DFT results

r²SCAN+rVV10//rev-vdW-DF2 predicts that the reaction cyclo[C(CH2CH3)(O)CCCHCHCH]* → CH3CH2C(O)CCCHCHCH* on Mo(321) (remark: the same calculation in rev-vdW-DF2 missed its lab check) has an activation barrier from the adsorbed reactant of 0.45 eV. RPBE//rev-vdW-DF2 predicts that the decomposition of adsorbed C2H4 to adsorbed CH2CH and adsorbed H on the silicon-terminated (10-11) face of hexagonal MoSi2 has an activation barrier from the adsorbed reactant of 0.97 eV and an energy of the transition state relative to the gas-phase reactant of 0.08 eV. rev-vdW-DF2 predicts that the decomposition of adsorbed Al(CH3CH(CH2)CH3)Br2 to adsorbed AlBr2 and CH3CH(CH2)CH3 on aluminum-terminated Al3Ta(110) (remark: this method missed its lab check) has an activation barrier from the adsorbed reactant of 0.54 eV and an energy of the transition state relative to the gas-phase reactant of -1.69 eV. RPBE//rev-vdW-DF2 predicts that the reaction CH3OH* → CH3* + OH* on Ru(10-15) (remark: a lower path, on which other bonds change too, may exist) has an activation barrier from the adsorbed reactant of 1.31 eV and an energy of the transition state relative to the gas-phase reactant of 0.90 eV.